When a P4mm KNbO3(001) ferroelectric capacitor with SrO-terminated SrMoO3(001) top and bottom electrodes in short circuit (17 cation planes thick, ending in NbO2, cubic perovskite SrMoO3 strained to fit the film, abrupt single-domain model, planes counted from the interface that the polarization points away from) is calculated with r2SCAN+rVV10 (remark: not checked against measurements), the layer-projected DOS at the Fermi energy, cation layer 7 is 0.42 per eV per cation, the layer-projected DOS at the Fermi energy, cation layer 8 is 0.0074 per eV per cation, the layer-projected DOS at the Fermi energy, cation layer 9 is 0.73 per eV per cation, the layer-projected DOS at the Fermi energy, cation layer 10 is 0.011 per eV per cation, the layer-projected DOS at the Fermi energy, cation layer 11 is 0.90 per eV per cation and the layer-projected DOS at the Fermi energy, cation layer 12 is 0.011 per eV per cation.